DFT results

Q: What does HSE06-D3(BJ)//r²SCAN+rVV10 give for the reaction SiH3Cl(g) → SiH2Cl* + H* (dissociative adsorption) at the two atoms of one dimer (bare Si and bare Si) on otherwise H-covered Si(001)-2×1 (2.36 nm² cell) (remark: not checked against measurements)?
A: The adsorption energy before reaction, E(adsorbed) − E(separated) is -0.56 eV and the reaction energy with the separated reactants as the zero of energy, to the product is -2.55 eV.

Task: estimate the PBE0-D3(BJ)//ωB97X-D3(BJ) result for the gas-phase DEA reaction IrO2I + e⁻ → IrO2⁻ + I (remark: not checked against measurements).
Answer: 0 K thermochemical limit for the reaction -0.83 eV

Task: estimate the LAK on r²SCAN geometries result for a Ga atom (neighbours O at 1.78, 1.80 and 1.81 Å; nearest metal Ga at 2.58 Å; 1.83 Å from the defect) at an O vacancy (charge +1; the missing O was bonded to 3 Ga; nearest metals Ga at 1.8 Å, Ga at 2.0 Å, Ga at 2.4 Å, Ga at 2.8 Å and Zn at 3.4 Å) in amorphous InGaZnO4 (cooled at 3 K/ps) (remark: a learned potential made the glass; this form is never the stable one in HSE06).
Answer: site-projected s spin magnetisation (PAW sphere) 0.009 electrons, on-site p spin magnetisation within the PAW radius 0.054 electrons and d-orbital spin population in the atom's PAW sphere 0.027 electrons

Task: estimate the r²SCAN+rVV10 result for Nb adatom on a free-standing 1H-WS2 monolayer with two neighbouring V_S2 column vacancies, top and bottom S missing in each (at the transition state for passing through).
Answer: distance of the atom from the monolayer mid-plane 0.38 Å, Bader partial charge of niobium 1.06 e, m_Hirshfeld(Nb) 0.04 μ_B, spin moment of the whole cell (N↑ − N↓) 1 μ_B, nearest-neighbour Nb–W distance 2.43 Å and nearest-neighbour Nb–S distance 2.46 Å

Task: estimate the PBE0-D3(BJ) on r²SCAN+rVV10 geometries result for one H2O molecule in Si4O5N2 in non-crystalline form (at one cell's lowest site, centred 2.82 Å from the nearest atom of the undisturbed glass, closest contact H to O 2.04 Å) (remark: not checked against measurements; a learned potential made the glass; for the intact gas, which may also react with the glass).
Answer: energy of solution from the gas phase (negative if energetically favourable) -0.52 eV

Q: What does detailed balance with unit sticking on rev-vdW-DF2 give for SiCl3OH adsorbed on Mo/Si-terminated tetragonal MoSi2(110) (remark: this method missed its lab check on binding energies)?
A: The log10 of the rate constant for desorption in s⁻¹ at 200 °C is -0.8, the log10 of the rate constant for desorption in s⁻¹ at 300 °C is 2.2 and the log10 of the rate constant for desorption in s⁻¹ at 400 °C is 4.3.

Task: estimate the RPBE//rev-vdW-DF2 result for the (110) surface of TiSi2 (space group Fddd) (outer planes as cut: Si2/Ti2/Si2/Si2 at depths of 0.0/0.7/1.4/2.1 Å, axes: 4.8 × 8.3 × 8.5 Å) (remark: not checked against measurements).
Answer: surface energy per unit area 2.03 J/m2

Q: What does r2SCAN give for 1.3×10²¹ cm⁻³ Al-doped SiC (polytype 4H, P63mc, C-site dopant fraction 2.78%) (periodic array of neutral dopants, site beside 4 Si (quasi-cubic), at the undoped r2SCAN lattice, site symmetry 3m, no spin-orbit coupling) (remark: not checked against measurements; another form is close in energy, and other methods may prefer it)?
A: The VBM energy of the doped crystal relative to the pristine VBM, after alignment at the host cores is -0.166 eV, the spectral weight PKm(k) of the valence band edge state is 78 %, the proportion of the VBM wavefunction residing on Al is 0.6 %, the spin splitting at the top of the valence band (E_minority − E_majority) is 0.015 eV, the energy shift of the bottom of the conduction band on doping, with the cores of the host atoms lined up is 0.081 eV and the spectral weight retained by the conduction band edge is 94 %.

Q: What does LAK on r²SCAN geometries give for a Zn atom (bonded to 4 O at 1.90 to 2.09 Å) in amorphous In-Ga-Zn oxide (In:Ga:Zn = 4:2:3) (defect-free, quenched sample 3) (remark: such values missed their lab check; a learned potential made the glass)?
A: The C_Q(⁶⁷Zn) is 20.3 MHz.

Q: What does G₀W₀@r²SCAN + r²SCAN relaxation energies give for a substitutional Ni impurity (Ni_C) in C (space group Fd-3m) (remark: less sure for a partly filled d or f shell; an unsure finite-size correction; the host's gap may be too narrow; not converged with the cell's size; not checked against measurements)?
A: The (+1/+2) charge transition level above the VBM is 0.59 eV.

Task: estimate the r2SCAN result for OsO2 (space group P42/mnm) (r2SCAN structure).
Answer: areal ballistic conductance for transport normal to the (001) plane 0.406 ×10¹⁵ S/m², areal ballistic conductance for transport normal to the (100) plane 0.458 ×10¹⁵ S/m², areal ballistic conductance for transport normal to the (110) plane 0.476 ×10¹⁵ S/m², areal ballistic conductance for transport normal to the (101) plane 0.433 ×10¹⁵ S/m² and areal ballistic conductance for transport normal to the (111) plane 0.438 ×10¹⁵ S/m²

Q: What does r²SCAN+rVV10 give for 2,2,6,6-tetramethyl-3,5-heptanedione (enol) adsorbed on amorphous SiO2 with 4.1 OH per nm² (coverage 0.34 per nm², intact) (remark: one small patch, and a learned potential made the glass; the surface is metastable, as it has a lower form)?
A: The net QTAIM charge of the adsorbate is 0.04 e and the vacuum-level change caused by the adsorbate is -0.11 eV.

Task: estimate the detailed balance with unit sticking on r²SCAN+rVV10//rev-vdW-DF2 result for Zn(C2H5)(acac) adsorbed on Ru(0001) (acac: acetylacetonate) (remark: the same calculation in rev-vdW-DF2 missed its lab check on binding energies).
Answer: log10 of the rate constant for desorption in s⁻¹ at 200 °C -15.1, log10 of the rate constant for desorption in s⁻¹ at 300 °C -9.0 and log10 of the rate constant for desorption in s⁻¹ at 400 °C -4.7

Task: estimate the transition-state theory on optB88-vdW//r²SCAN+rVV10 (no better than guessing on published processes) result for the initial uptake of trichloro(cyclopentadienyl)hafnium after the inhibitor (dimethylamino)trimethylsilane (100 Pa; a full layer wherever it stays) on bare Cu(111) versus amorphous SiO2 with 4.1 OH per nm² (precursor at 10 Pa) (remark: r2SCAN+rVV10 missed its lab check on sticking probabilities; first steps on ideal surfaces, not a film's selectivity; one patch of a glass that a learned potential made; the limits are for a further step that takes 1 s or no time; the slab has a lower form; this approach missed its lab check on selectivity; uptake on SiO2 may be too high).
Answer: lower limit of log_10[R_uptake(Cu(111))/R_uptake(SiO2)] at 150 °C 11.7, lower limit of log_10[R_uptake(Cu(111))/R_uptake(SiO2)] at 250 °C 7.3, orders of magnitude by which uptake on Cu(111) is faster than on SiO2 at 150 °C, upper limit 20.6 and orders of magnitude by which uptake on Cu(111) is faster than on SiO2 at 250 °C, upper limit 17.7

Q: What does r²SCAN-D4//ωB97X-D3(BJ) give for the process e⁻ + Co(SiCl3)(CO)4 → Co(SiCl3)(CO)3⁻ + CO (DEA, gas phase) (remark: not checked against measurements; the double hybrid and the other functionals disagree)?
A: The 0 K thermochemical limit for the reaction is -1.30 eV.

Task: estimate the r²SCAN+rVV10//PBE0-D3(BJ) result for the gas-phase reaction CH3N(CH3)CHO → HN(CH3)2 + CO (remark: the same calculation in ωB97M-V missed its lab check on main-group barriers).
Answer: ΔH‡ at 298 K for one step 324.0 kJ/mol

Q: What does DD-PBE0 on HSE06 geometries give for Fe on Ga's site next to a vacancy of N in wurtzite GaN (space group P63mc) (charge +1, spin 5/2, about Cs symmetry, nucleus: N with 1 Fe at 1.94 Å and 3 Ga at 1.95 to 1.96 Å, 1.94 Å from the atom with the most spin)?
A: The a_iso(¹⁴N) is 4.59 MHz, the axial part b of the ¹⁴N hyperfine interaction (A∥ = a_iso + 2b) is 0.85 MHz, the CQ(¹⁴N) is -0.55 MHz and the Voronoi atomic spin population ρ is 0.184 electrons.

Q: What does HSE06 on r²SCAN+rVV10 geometries give for monoclinic P21/c ZrO2 with 6.25% cation-site Ca doping and 3.12% of O sites vacant for charge compensation (stress-free, one quasi-random Zr30Ca2O62 cell) (remark: not checked against measurements)?
A: The theoretical band gap (counting any defect levels) is 4.95 eV.

Q: What does HSE06 give for a Co interstitial defect (Co_i) in wurtzite OZn (in the lowest form on its migration path) (remark: a rival form or path lies close; a doubtful electronic state; not checked against measurements)?
A: The V_rel (q = +2, EF = VBM) is 13.2 Å³ and the relaxation volume of the defect with charge +2, electron chemical potential at the CBM is 18.4 Å³.

Q: What does CCSD(T)//ωB97X-D3(BJ) give for the gas-phase dissociative ionization e⁻ + SnH2Ph → SnH2 + Ph⁺ + 2 e⁻ (remark: not checked against measurements)?
A: The 0 K thermochemical limit for the reaction is 10.43 eV.

Task: estimate the optB86b-vdW on r²SCAN geometries result for Hf migration by the vacancy mechanism in HfB2 (space group P6/mmm) (self-diffusion) (remark: not checked against measurements; activation energies built on it missed their lab check).
Answer: activation energy for migration within the (001) plane 6.54 eV and upper-bound activation energy for migration in three dimensions 8.85 eV

Task: estimate the RPBE result for the B20 CoSi(001) / 7 atomic planes of Ti-terminated rock-salt TiN(111) / B20 CoSi(001) junction (listed from the bottom up, matched at 5:12:5 surface cells, strained by up to 2.4%, each crystal's close-packed rows turned from the last one's by 7° then 7°) (remark: the same calculation in r2SCAN missed its lab check; an idealized interface).
Answer: work of adhesion between the TiN and the upper CoSi 3.43 J/m2

Q: What does r²SCAN+rVV10 give for a C atom (bonded to 2 H and C, and to Ti of the surface; one of 2 alike) of intact adsorbed C2H4 on clean TiN(100) (coverage 0.86 per nm²)?
A: The C–H bond length is 1.08 Å, the bond distance R(C–C) is 1.34 Å, the d(C–Ti_surf) is 2.70 Å and the perpendicular height above the outermost heavy atom of the adsorbate-free substrate is 2.5 Å.

Q: What does ωB97M-V//ωB97X-D3(BJ) give for the gas-phase dissociative ionization e⁻ + BiMe3 → BiMe2⁺ + CH3 + 2 e⁻ (remark: not checked against measurements)?
A: The 0 K thermochemical limit for the reaction is 9.31 eV.

Task: estimate the LAK + Boltzmann transport with a constant mean free path result for barium palladium antimonide (BaPdSb2) (space group Cmcm) (r2SCAN structure, axes a < c < b) (remark: not checked against measurements; without dispersion, so weakly bound layers or chains may lie too far apart).
Answer: orbital contribution to the transverse MR ratio (3-axis avg., B·λ = 100 T·nm) 3.6 %, orbital contribution to the transverse MR ratio (3-axis avg., B·λ = 1000 T·nm) 67 %, orbital contribution to the longitudinal magnetoresistance at Bλ = 100 T nm, averaged over x, y and z 1.7 % and orbital contribution to the longitudinal magnetoresistance at Bλ = 1000 T nm, averaged over x, y and z 25 %

Q: What does rev-vdW-DF2 give for CF2C(O)CC(CF3)O adsorbed on θ-CuAl2(001) with Al termination?
A: The net atoms-in-molecules (AIM) charge of the adsorbate is -3.84 e, the adsorption-induced work function change at a coverage of one adsorbate per 1.83 nm² is 0.80 eV and the highest harmonic vibrational frequency of the adsorbate is 1462 cm^-1.

Task: estimate the HSE06 on r²SCAN+rVV10 geometries result for anatase TiO2 ((112) film at -0.5% biaxial strain, space group C2/c) (remark: not checked against measurements).
Answer: theoretical band gap 3.68 eV

Q: What does r2SCAN give for an O atom (bonded to 1 In and 2 Ga; 3.47 Å from the defect) at interstitial H (charge +1; as a hydroxyl; nearest metals Ga at 2.4 Å, Zn at 2.5 Å, Ga at 3.1 Å, In at 3.2 Å and Zn at 3.7 Å) in non-crystalline In–Ga–Zn oxide with [In]:[Ga]:[Zn] = 3:2:1 (remark: such values missed their lab check; a learned potential made the glass)?
A: The C_Q (e²qQ/h) of ¹⁷O is 6.21 MHz and the ηQ is 0.34.

Q: What does ωB97M-V//ωB97X-D3(BJ) give for the gas-phase dissociative electron attachment e⁻ + V(OMe)4 → V(OMe)3 + OCH3⁻ (remark: not checked against measurements)?
A: The 0 K thermochemical limit for the reaction is 1.90 eV.

Task: estimate the r²SCAN+rVV10 result for one gallium atom on an unsupported, defect-free monolayer of 1T-PtSe2 (remark: this method missed its lab check; may not be converged).
Answer: binding energy at the most stable site, relative to the free atom (positive = bound) 2.79 eV, transition-state energy for penetration relative to the free atom -0.30 eV, formation energy at the most stable site, referenced to bulk Ga 0.24 eV and energy change on moving one Ga atom from the bulk to the transition state for crossing the sheet 2.73 eV

Task: estimate the r²SCAN+rVV10//rev-vdW-DF2 result for the elementary step *Si3H8 + *F → *SiH3SiH2SiH2 + *HF on the Si-terminated (011) surface of PtSi (b < a < c setting) (remark: the same calculation in rev-vdW-DF2 missed its lab check; only an estimate, as no saddle converged).
Answer: activation barrier with respect to the separately adsorbed reactants 1.81 eV

Task: estimate the transition-state theory on rev-vdW-DF2//r²SCAN+rVV10 result for MoO2Cl2 adsorbed on a full inhibitor layer of acetylacetone (enol) (bound by Hacac + NH2* → C5H7O2* + NH3; 3.4 per nm²), less one molecule per cell, on amorphous Si3N4 with surface densities of 4.3 NH2 and 4.3 NH per nm² (1.16 nm² cell, gas at 10 Pa) (remark: not checked against measurements; one patch of a glass that a learned potential made; the slab has a lower form; with estimated vibrations).
Answer: lg θeq for molecular adsorption at 400 °C, with no reactions considered -8.2